First-principles data

## a-Ta₂O₅ (4.7 OH/nm²), full inhibitor layer of 3-hexyne (bound by hexyne + H* → C6H11*), 1.27 nm² slab cell, inhibitor loading 3.1 molecules/nm²
HSE06-D3(BJ)//r2SCAN+rVV10 results
remark: r2SCAN+rVV10 missed its lab check on layers' densities and losses; one patch of a glass that a learned potential made; the slab has a lower form; this layer may not form
mean reaction energy per molecule: -1.99 eV
reaction energy of putting back the most weakly held molecule: -1.99 eV

## aqueous half-reaction [Ru(NH3)(H2O)5]³⁺ + e⁻ ⇌ [Ru(NH3)(H2O)5]²⁺
ωB97M-V/SMD//B3LYP-D4 with 12 explicit outer waters results
remark: the method's mean absolute error on like measurements is 0.19 V
standard reduction potential vs SHE: 0.23 V

## ZrO₂ (Pca2₁) doped with Ce at 6.25% of the cation sublattice, +2% biaxial strain relative to the polar phase's (111) plane, lowest-energy orientation for this phase, one Zr₃₀Ce₂O₆₄ SQS cell
r2SCAN+rVV10 results
remark: not checked against measurements
energy relative to the polar Pca21 film: 0.0 meV per formula unit

## α-cristobalite SiO2(101) with 4.9 single silanols per nm², C atom (in a molecule with no bond to the surface; bonded to 3 H and Hf) of intact adsorbed Hf(MeCp)2Me(OMe), coverage 0.61 per nm²
r2SCAN on r2SCAN+rVV10 geometries results
Bader charge of C (ground state): -0.42 e
Bader charge of C (with the core hole, counting its charge): -1.21 e
adsorbate's gain of Bader electrons with the core hole (which overstates the charge transfer): 0.05

## a-Al₂O₃ (7.2 OH/nm²), full inhibitor layer of 1,3-diisopropylimidazol-2-ylidene (bound by IiPr → IiPr*), 1.11 nm² slab cell, inhibitor loading 0.9 molecules/nm²
r2SCAN+rVV10 results
remark: one more molecule would fit; one patch of a glass that a learned potential made; the slab has a lower form
highest occupied level of the slab (relative to vacuum): -5.49 eV
lowest unoccupied level of the slab (relative to vacuum): -0.88 eV

## polar o-Hf₀.₅Zr₀.₅O₂ co-doped on the cation sublattice with In (12.5%) and Nb (12.5%), zero stress, single Hf₁₂Zr₁₂In₄Nb₄O₆₄ SQS, single domain, axis 1 ∥ long axis, axis 3 ∥ P (fluorite reference)
r2SCAN results
remark: not checked against measurements
elastic constant C44: 84 GPa
elastic constant C55: 73 GPa
elastic constant C66: 114 GPa

## YGa₆ (P4/nbm), r²SCAN geometry
r2SCAN + Boltzmann transport with a constant mean free path results
remark: this method missed its lab check; the bands' parts of the mean Hall coefficient nearly cancel, so unequal scattering could change even its sign; so anisotropic that a polycrystal's value can lie far from the mean
ordinary weak-field Hall coefficient at 295 K (negative if electron-like) (field along a): -5.56 ×10⁻¹⁰ m³/C
ordinary weak-field Hall coefficient at 295 K (negative if electron-like) (field along c): 1.12 ×10⁻¹⁰ m³/C
ordinary weak-field Hall coefficient at 295 K (negative if electron-like) (averaged over directions): -3.33 ×10⁻¹⁰ m³/C

## Au adatom on suspended graphene containing a divacancy (DV)
r2SCAN+rVV10 results
remark: not checked against measurements; leaving the opening costs more
barrier to pass through the sheet from where it lands: 0.00 eV

## the reaction Rh(C2H4)2(Cp)* → Rh(C2H4)2* + (Cp)* on Si-terminated MnP-type RhSi(011) (axes b < a < c)
harmonic transition-state theory on optB88-vdW//rev-vdW-DF2 results
remark: the same calculation in rev-vdW-DF2 missed its lab check on barriers; DFT didn't follow the whole path; the saddle is mainly another motion than the bond's breaking
log10 of the forward rate constant in s⁻¹ (200 °C): 8.1
log10 of the forward rate constant in s⁻¹ (300 °C): 9.0
log10 of the forward rate constant in s⁻¹ (400 °C): 9.7
log10 of the backward rate constant in s⁻¹ (300 °C, per site at unit coverages): -5.8
log10 of the reaction probability per collision from the gas (300 °C): -0.4

## the reaction Mo(CH2CHCH2)Cp(CO)2(g) + 4 N2H4(g) → Mo(s) + 8 HCN(g) + 2 CO(g) + 9 H2(g)
ωB97M(2) with measured sublimation enthalpies results
remark: the same calculation in ωB97M-V missed its lab check
reaction enthalpy at 298 K: 6.77 eV

## amorphous Si3N4 with 4.3 NH2 and 4.3 NH per nm², reaction C2F3O2* + H2 → CF3COOH + H* at a full inhibitor layer of CF3COOH (bound by CF3COOH + NH2* → C2O2F3* + NH3; 3.4 per nm²), 1.16 nm² cell
r2SCAN+rVV10 results
remark: this method missed its lab check on layers' densities and losses; its edge-sharing tetrahedra may be unusually reactive; one patch of a glass that a learned potential made; the slab has a lower form
activation barrier (from the adsorbed state): 1.99 eV
transition-state energy (relative to the separated reactants): 1.89 eV
reaction energy (from the separated reactants to the adsorbed products): 0.29 eV
reaction energy (from the separated reactants to the separated products): 1.17 eV
desorption energy of the gaseous product: 0.88 eV

## fragmentation of adsorbed CH₂CH into CH₂ and CH adspecies on Si-terminated TiSi₂(111), Strukturbericht C54
RPBE//rev-vdW-DF2 results
remark: not checked against measurements
reaction energy (each species adsorbed separately): 0.37 eV

## bare CoSi2(111), ending in a Si-Co-Si trilayer, C atom (in C2H5; bonded to 2 H and C, and to Si of the surface) of reacted GaEt3 (split into C4H10Ga (on Co and Si) and C2H5 (on Si)), coverage 0.91 per nm²
RPBE ΔSCF on r2SCAN+rVV10 geometries results
remark: not checked against measurements; other products may be lower
core-level C 1s binding-energy shift (relative to C bonded to 2 H, C and Ga in gaseous GaEt3, after adding the adsorbate-free surface's work function): -1.02 eV

## phosphosilicate glass with one P to eight Si (modelled as Si32P4O74), one CO2 molecule, at one cell's bottleneck, centred 2.02 Å from the nearest atom of the undisturbed glass, closest contact C to O 2.46 Å
r2SCAN on r2SCAN+rVV10 geometries results
remark: not checked against measurements; the glass is a bond-switching model; bonds of the glass change; what the saddle joins is unconfirmed; the barrier is only a lower bound for its path
barrier to permeation (highest point of the easiest path through the glass, relative to the free gas): 1.30 eV
barrier to diffusion (highest point of the easiest path through the glass, relative to the lowest site): 1.51 eV

## the gas-phase dissociative ionization e⁻ + GeF4(py) → GeF3(py)⁺ + F + 2 e⁻, py: pyridine
PBE0-D3(BJ)//ωB97X-D3(BJ) results
remark: not checked against measurements
thermochemical threshold energy at 0 K: 11.28 eV

## Ta(110) with one in four surface atoms substituted by W
r2SCAN+rVV10 results
remark: the added element's arrangement is assumed
d-band centre of top-layer Ta relative to the Fermi level: 1.19 eV
d-band centre of top-layer W relative to the Fermi level: 0.55 eV

## reaction Sb(CF₃)₃⁺(g) → Sb(CF₃)₂(g) + CF₃⁺(g)
ωB97M-V//ωB97X-D3(BJ) results
remark: not checked against measurements
dissociation energy at 0 K: 1.21 eV

## bixbyite In₂O₃, oxygen–silicon complex (Oᵢ–Si_In), charge +1, on the In site with 6 O at 2.13 to 2.23 Å, atom: In with 6 O at 2.11 to 2.51 Å, 3.2 Å from the defect
PBEsol ΔSCF on r2SCAN geometries results
remark: such values missed their lab check, which had only other elements
core-level In 3d binding-energy shift (relative to the same site in the perfect crystal): 0.45 eV
core-level In 3d binding-energy shift (relative to the mean over In's sites in the perfect crystal): 0.46 eV

## V_O defect in amorphous In-Zn oxide, In/Zn = 2/1, site mean
r2SCAN results
remark: a learned potential made the glass; probably too shallow; leaves out levels buried in the valence band, so may be too shallow; some of its traps are shallow in r2SCAN, and may ionise in a larger cell
filled Kohn-Sham defect level relative to the conduction band minimum (charge 0): -0.32 eV

## amorphous Ga₂O₃ (a-Ga₂O₃), O atom (bonded to 3 Ga; 2.82 Å from the defect) at an O vacancy (charge +2; the missing O was bonded to 3 Ga; nearest metals Ga at 2.3 Å, Ga at 2.4 Å, Ga at 2.7 Å, Ga at 3.0 Å and Ga at 3.3 Å)
HSE06 on r2SCAN geometries results
remark: such values missed their lab check; a learned potential made the glass
quadrupole coupling C_Q of ¹⁷O: 5.61 MHz

## isolated neutral Co–As atom pair, lowest state found, referenced to the free atoms
scalar-relativistic MP2 results
remark: not checked against measurements; less sure, as one determinant describes the pair poorly
interaction energy (1 Å apart): 95.29 eV

## the gas-phase dissociative ionization e⁻ + WO2F2 → WO2F⁺ + F + 2 e⁻
B2GP-PLYP-D3(BJ)//ωB97X-D3(BJ) results
remark: not checked against measurements
thermochemical threshold energy at 0 K: 15.68 eV

## threefold-coordinated In atom (two P neighbors, one O neighbor, one dangling bond) near the HfO₂/In-terminated InP(001) interface, 0.9 Å into the InP from interface 2, the lower cation-terminated (001) face of InP against HfO2, total charge +1, reaction: In-H + H in a bond of the channel → bare In + H2
HISS results
remark: one path at one site in one model; the bonds that change differ from those named; the products have a lower arrangement; not checked against measurements
energy of the final state relative to the neutral dangling bond alone, H2 in the gas and a hole at the valence edge of InP: -1.82 eV

## crystalline MgCl₂ (R-3m), etch reaction MgCl2(s) + Hacac(g) → MgCl(acac)(g) + HCl(g)
rev-vdW-DF2//r2SCAN+rVV10 results
remark: only r2SCAN+rVV10 has a lab check's verdict
overall reaction energy per atom removed: 1.79 eV